Simulation summary

Calculations on YRh2B2C (I4/mmm) with PBEsol+DMFT yield a calculated band gap of 0.0 eV.